A neutral C atom on Ge's site in unpassivated Ge(111)-2×2 surface with germanium adatoms (1.66 nm² supercell) was studied in rev-vdW-DF2//r²SCAN+rVV10 (remark: r2SCAN+rVV10 missed its lab check), where its segregation energy from the sixth atomic layer to an adatom's place (negative if favourable) equals 1.44 eV, its segregation energy from the sixth atomic layer to the top atomic layer (a site that bears an adatom) (negative if favourable) equals 0.49 eV, its segregation energy from the sixth atomic layer to the top atomic layer (a threefold site) (negative if favourable) equals 0.00 eV, its segregation energy from the sixth atomic layer to the second atomic layer (negative if favourable) equals -0.23 eV and its segregation energy from the sixth atomic layer to the third atomic layer (negative if favourable) equals -0.13 eV.

monoclinic (P21/c) Hf0.5Zr0.5O2 with Mg on 3.12% of the cation sites and compensating vacancies on 1.56% of the O sites (clamped to the polar phase's (111) plane at 0% biaxial strain, in its own lowest orientation, one quasi-random Zr16Hf15MgO63 cell) was studied in DFT (LDA) (remark: not checked against measurements; the monoclinic phase is strongly distorted), where its energy relative to the polar Pca21 film equals 57.9 meV per formula unit.

Within r²SCAN+rVV10, the etch step (*O)3Si(CH3) + HCl(g) → (*O)3SiCl + CH4(g) (HCl replacing CH3) on a-SiO₂ with a surface Si-CH₃ concentration of 4.1 × 10¹⁴ cm⁻² (Si site, reactant r(Si-O) = 1.61, 1.64, 1.66 Å and r(Si-C) = 1.84 Å, rupture of the 1.84 Å bond, A_cell = 1.45 nm²) (remark: one patch of a glass that a learned potential made; one site of one small amorphous model) is found to have a highest occupied level of the slab (before the step, relative to vacuum) of -7.25 eV, a lowest unoccupied level of the slab (before the step, relative to vacuum) of -1.11 eV and a change in the cell's outward dipole (at the transition state, from the surface before the step) of -0.46 e Å.

SiClOCH3 adsorbed on Si-terminated TaSi2(10-12) was studied in rev-vdW-DF2, where its shortest bond from adsorbate O to surface Si equals 1.83 Å, its shortest bond from adsorbate Si to surface Ta equals 2.52 Å, its shortest bond from adsorbate Si to surface Si equals 2.74 Å, its longest C-H bond length within the adsorbate equals 1.10 Å, its C-O bond length within the adsorbate equals 1.46 Å and its O-Si bond length within the adsorbate equals 1.88 Å.